Calculated properties

According to HSE, phosphorus replacing aluminum in magnesium aluminate spinel has a minimum P–O interatomic distance in charge state +2 of 1.73 Å, a phosphorus displacement from the lattice site in the +2 charge state of 0.00 Å, a minimum P–O interatomic distance in charge state 0 of 1.69 Å and a phosphorus displacement from the lattice site in the 0 charge state of 0.19 Å.
According to r²SCAN, Si dangling bond with two Si and one O back bonds near the Si(001)/HfSiO4 interface (0.7 Å into the Si from interface 1, the upper (001) face of Si against HfSiO4, total charge 0, reaction: Si• + HF → Si-F + H) (remark: one path at one site in one model; the released atom ends up bonded, not free; not checked against measurements) has an ETS − EIS of 0.97 eV, a back-reaction barrier, Eb,rev of 1.85 eV and an energy change of the reaction (products minus reactants) of -0.88 eV.
According to r²SCAN, a Zn atom (bonded to 4 O; 3.24 Å from the defect) at interstitial H (charge -1; as H on metal; nearest metals Zn at 1.7 Å, Ga at 2.0 Å, Zn at 2.0 Å, Ga at 3.1 Å and Zn at 3.2 Å) in amorphous mixed oxide of indium, gallium and zinc in the atomic proportions 2:1:2 (remark: such values missed their lab check; a learned potential made the glass; usually not the lowest form at this charge) has a nuclear quadrupole coupling constant C_Q of ⁶⁷Zn of -18.3 MHz and an EFG tensor asymmetry of 0.79.
According to r²SCAN, an In atom (bonded to 6 O at 2.03 to 2.52 Å) in In-Ga-O in the amorphous phase (In:Ga at. ratio 3:1) (pristine, quenched model 8) (remark: such values missed their lab check, which had only other elements; a learned potential made the glass) has a ¹¹⁵In quadrupole coupling C_Q (eQV_zz/h) of -372 MHz and an EFG tensor asymmetry of 0.53.
At the r²SCAN+rVV10 level, polar orthorhombic (Pca21) HfO2 with Mg on 3.12% of the cation sites and W on 3.12% of the cation sites (stress-free, one quasi-random Hf30MgWO64 cell) shows an effective number of nearest neighbors of Mg of 6.3, a mean bond length around Mg of 2.158 Å, an effective number of nearest neighbors of Hf of 6.7, a mean bond length around Hf of 2.128 Å, an effective number of nearest neighbors of W of 6.4 and a mean bond length around W of 1.973 Å.
According to PBEsol on r²SCAN geometries, rhodium diffusion via vacancies in cubic OsAl (space group Pm-3m, #221) (substitutional on the Os site, paired with an Os vacancy, chemical potentials limited by the elemental phases or spontaneous vacancy formation, competing compounds neglected) (remark: the same calculation in r2SCAN missed its lab check; diffusion in real samples may be far faster) has an activation energy of diffusion with equilibrium vacancies, Os-rich of 4.38 eV and an activation energy of diffusion with equilibrium vacancies, Al-rich of 3.67 eV.
At the DD-r²SCAN level, C on O's site next to a vacancy of O in beta-Ga2O3 (space group C2/m) (on the O site with 3 Ga neighbours at a mean 1.91 Å and the O site with 4 Ga neighbours at a mean 2.01 Å, net spin 1 μB at charge +1 and 0 μB at charge 0, in a metastable form at charge +1) (remark: one charge is never the lowest (negative U); such values missed their lab check) shows a ΔE_rel at q = +1, initial geometry q = 0 of 1.30 eV, a HR factor, q = +1, starting at the q = 0 geometry of 37, an effective harmonic phonon energy of the q = +1 potential energy curve in the +1/0 configuration coordinate diagram of 30 meV, a ΔE_rel at q = 0, initial geometry q = +1 of 1.46 eV, a HR factor, q = 0, starting at the q = +1 geometry of 36 and an effective harmonic phonon energy of the q = 0 potential energy curve in the +1/0 configuration coordinate diagram of 36 meV.
According to HSE06 ΔSCF on r²SCAN+rVV10 geometries, a C atom (bonded to 2 C and F, and to Mg of the surface) of intact adsorbed hexafluorobutadiene on bare MgO(100) (coverage 0.71 per nm²) (remark: its lab check passed, but had no case like this; at best metastable, as a reacted form is lower) has a C 1s core ionization energy (relative to the vacuum level of the surface with no adsorbate, calibrated using one experimental peak) of 290.36 eV.
At the ωB97M-V/C-PCM//B3LYP-D4 with no outer waters level, the aqueous binding of C4H4O6²⁻ to [Sr(H2O)9]²⁺ yielding [Sr(C4H4O6)(H2O)6] + 3 H2O (ligand, in any protonation state: L-tartrate) (remark: the same calculation in ωB97M-V/SMD missed its lab check) shows a base-10 logarithm of the binding constant K at 25 °C of 7.9.
According to r²SCAN, an interstitial nickel atom in hexagonal gallium nitride (q = 0) (remark: such values missed their lab check, which had only other elements) has a Ga 2p binding energy shift relative to defect-free bulk in the initial-state approximation (single atom 3.6 Å from the defect centre) of -0.15 eV and a Ga 2p binding energy shift relative to defect-free bulk in the initial-state approximation (single atom 3.8 Å from the defect centre) of 0.11 eV.
At the PBE0-D3(BJ)//ωB97X-D3(BJ) level, the gas-phase conversion of GeH2Cl2 to GeH3Cl via protonolysis by H2 with release of HCl shows a 298 K reaction enthalpy of 56.9 kJ mol⁻¹.
According to r²SCAN on r²SCAN+rVV10 geometries, an O atom (bonded to C; O-C 1.14 Å; one of 4 alike) of intact adsorbed dicobalt hexacarbonyl tert-butylacetylene on p(2×2)-O/Ir(111) (0.25 ML, fcc hollow) (0.98 nm⁻² coverage) (remark: at best metastable, as a reacted form is lower; a charge-transfer final state, so the main line may lie higher) has a Bader charge on O in the core-hole state, including the charge of the hole of -0.71 e and an increase in the adsorbate's Bader electron population with the core hole (an overestimate of the charge transfer) of 0.87.
At the LC-ωPBE-D3(BJ)/SMD//B3LYP-D4 level, the aqueous cleavage of the Si-O bond of Si(CH3)2-O in the ring Si(CH3)2O(SiH2O)3 (a cluster model of a low-k organosilicate) by acid hydrolysis with H3O⁺ (3 extra explicit H2O, [etchant] = 1 M, associative pathway) (remark: this method missed its lab check; a structure keeps a stray imaginary mode; probably too high, as the hydronium must stay beside the bond) shows a Gibbs energy of the addition intermediate at 25 °C measured from the isolated reactants of 101.3 kJ mol⁻¹.
According to HSE06 ΔSCF on r²SCAN+rVV10 geometries, a surface Al atom (bonded to 3 N and F; 1.8 Å below the adsorbate-free surface's top heavy atom; one of 3 alike) beside reacted SiMe3Cl (split into C3H9Si (on F) and Cl (on Al)) on F/AlN(0001) at θ = 0.75 F per surface Al (1.00 nm⁻² coverage) (remark: its lab check passed, but had no case like this; the slab has an unscreened polarization field; the slab's own field lowers the top's lines by roughly 0.55 eV against the substrate's; other products may be lower) has a XPS chemical shift of Al 2p3/2 from the substrate component of 0.97 eV.
According to binary-encounter-Bethe (BEB) theory on G0W0 levels//ωB97X-D3(BJ), gaseous P(SMe)3 (name: tris(methanethiolato)phosphine) (remark: not checked against measurements) has a total electron impact ionisation cross-section at 10 eV of 0.788 Å², a total electron impact ionisation cross-section at 12 eV of 2.55 Å², a total electron impact ionisation cross-section at 15 eV of 5.92 Å², a total electron impact ionisation cross-section at 20 eV of 12.1 Å², a total electron impact ionisation cross-section at 30 eV of 20.1 Å² and a total electron impact ionisation cross-section at 50 eV of 25.5 Å².
According to HSE06 on r²SCAN geometries, a Ga atom (bonded to 4 O; 3.61 Å from the defect) at interstitial H (charge +1; as a hydroxyl; nearest metals Ga at 2.4 Å, Ga at 2.5 Å, Zn at 2.9 Å, In at 3.1 Å and Ga at 3.2 Å) in amorphous In-Ga-Zn oxide (In:Ga:Zn = 1:2:1) (remark: such values missed their lab check; a learned potential made the glass) has a NQCC C_Q for Ga-71 of -7.6 MHz.
At the harmonic transition-state theory on r²SCAN+rVV10//rev-vdW-DF2 level, the reaction Ni(tmeda)(CH3)Cl* → Ni(tmeda)Cl* + CH3* on Al-terminated NiAl(100) (tmeda: tetramethylethylenediamine) (remark: the same calculation in rev-vdW-DF2 missed its lab check on barriers; a bond is so stretched that an adsorbate may be little more than its pieces; the saddle has no imaginary mode on a rigid slab) shows a log10 of the rate constant of the forward reaction in s⁻¹ at 200 °C of 8.7, a log10 of the rate constant of the forward reaction in s⁻¹ at 300 °C of 9.4 and a log10 of the rate constant of the forward reaction in s⁻¹ at 400 °C of 9.8.
According to HSE, H interstitial in amorphous Al-Sn-Zn-O (Al:Sn:Zn = 1:2:4) (site mean) (remark: a learned potential made the glass; probably too shallow; leaves out levels buried in the valence band, so may be too shallow) has an ε_occ(H) − E_CBM, q = -1 of -2.26 eV.
At the ωB97X-D3(BJ) level, the post-reaction complex of the silylation Zn(C2H5)2 + Si2Cl6 → Zn(SiCl3)(C2H5) + SiCl3CH2CH3 in the gas phase (singlet spin state) shows a r(Si–C) for the bond made in the reaction of 1.84 Å and a Mayer bond index of the Si-C bond that the reaction creates of 1.15.
According to r²SCAN+rVV10, the reaction AsH2C(CH3)3(g) + CH3* → AsHC(CH3)3* + CH4(g) (exchange with a surface group; the molecule's H atom bonds to the surface group's C atom, and the rest of the molecule stays on the surface) at a surface Al atom on otherwise clean (110)-oriented AlAs surface (H adsorbed on a neighbouring As atom, 1.36 nm² slab cell) has a R(H-C) in the transition-state geometry, new bond of 1.42 Å, a TS bond length of the As–H bond that is cleaved of 1.85 Å, a TS bond length of the Al–C bond that is cleaved of 2.10 Å and a lower bound on the magnitude of the imaginary frequency at the transition state of 1088 cm⁻¹.
According to HISS, fluorine incorporated in place of oxygen in a low-density amorphous InGaZnO4 network (mass density 5.24 g/cm³) (in place of an O atom that was bonded to two Zn (2.02, 2.04 Å) and two In (2.22, 2.23 Å)) (remark: a learned potential made the glass; not checked against measurements; one site in one model) has a Fermi level, counted upwards from the conduction band minimum, at which the ion takes two electrons and parts into a neutral O vacancy and a distant ion (charge +1) of 0.43 eV.
At the GGA-PBEsol level, (Sc,P)-codoped HfO2 in the non-polar Pbcn phase, with Sc on 6.25% and P on 6.25% of cation sites (no applied stress, one SQS realization with cell contents Hf28Sc2P2O64) (remark: not checked against measurements) shows a minimum pseudocubic lattice parameter of 4.876 Å, an intermediate pseudocubic lattice constant of 5.124 Å and a long-axis lattice parameter of the pseudocubic cell of 5.609 Å.
At the PBE0-D3(BJ)/SMD//B3LYP-D4 level, the aqueous cleavage of the Sn-N bond of SnF3-NHSn(OH)3 (a cluster model of the oxidised surface of a nitride of Sn) by H3PO4 (3 further explicit waters, etchant at 1 mol/L, a path on which the metal first binds the new group) (remark: this method missed its lab check; the metal has fewer neighbors than in many solids, so may react far more easily than its film; the metal may hold too few waters; ωB97M-V's barriers on metals are below measured ones; forms with a further bridge, which can be much lower, were left out) shows an overall free-energy barrier ΔG‡ (25 °C, largest climb from the reactants or any earlier minimum) of 99.3 kJ mol⁻¹ and a log10 of the Eyring rate constant per bond (s⁻¹) at 25 °C and 1 M etchant of -4.6.
At the RPBE//rev-vdW-DF2 level, CH3 adsorbed on the mixed aluminum/scandium-terminated (111) face of Al3Sc already covered with 8.6 chlorine atoms per square nanometer (1.16 nm² of surface per periodic cell) (remark: the same calculation in rev-vdW-DF2 missed its lab check on clean surfaces) shows an Ead (negative = bound) of -1.05 eV and a shift in adsorption energy vs. the clean surface (positive if weaker) of 0.61 eV.